Relaxed structures from a DFT study of the gas-phase protolysis In(CH3)3 + (CH3)2NNH2 → In(CH3N(CH3)NH)(CH3)2 + CH4

They can include metastable forms and fragments. Learned potentials proposed many of the starting structures.

A free molecule (4 C, 13 H, 1 In and 2 N atoms, singlet), relaxed in ωB97X-D3(BJ):
20
pbc="F F F"
In -1.561 -0.197 -0.07
C -1.466 -1.126 -1.987
H -2.038 -0.553 -2.733
H -1.881 -2.145 -1.955
H -0.414 -1.176 -2.303
C -3.182 0.277 1.245
H -3.728 -0.634 1.534
H -2.812 0.767 2.157
H -3.899 0.953 0.752
C 2.313 -0.788 0.644
H 3.213 -0.995 0.044
H 1.788 -1.736 0.833
H 2.634 -0.367 1.623
N 1.431 0.114 -0.078
C 2.099 1.362 -0.408
H 1.415 1.996 -0.992
H 2.405 1.927 0.501
H 2.999 1.16 -1.01
N 0.25 0.354 0.655
H 0.434 0.808 1.548

The reactants' complex (5 C, 17 H, 1 In and 2 N atoms, singlet), relaxed in ωB97X-D3(BJ):
25
pbc="F F F"
In 0.04 -1.188 0.375
C -1.872 -1.405 1.36
H -1.904 -0.873 2.324
H -2.683 -1.017 0.721
H -2.088 -2.467 1.56
C 1.825 -0.891 1.573
H 2.724 -0.742 0.953
H 2.007 -1.772 2.21
H 1.725 -0.025 2.248
C 0.289 -2.028 -1.617
H 0.668 -3.061 -1.534
H -0.658 -2.082 -2.18
H 1.024 -1.473 -2.225
C 1.132 1.568 -0.792
H 1.54 0.903 -1.566
H 1.811 1.559 0.071
H 1.063 2.598 -1.192
N -0.187 1.076 -0.382
C -0.754 1.884 0.699
H -0.877 2.939 0.389
H -1.732 1.47 0.972
H -0.083 1.84 1.569
N -1.116 1.043 -1.463
H -0.875 0.251 -2.05
H -1.02 1.892 -2.02
